compound & symmetry & case & functional & work function Φ [eV] \\
\hline
Ni1 Pt3 Si4 (0 0 1) & P21/m & top layer Si, then Pt, Pt, Si, Si and Ni & DFT-r2SCAN & 4.95 \\
Ru1 Y2 Zn4 (0 0 1) & P4/nmm & top layer a half layer of Y, then Y & DFT-r2SCAN & 2.86 \\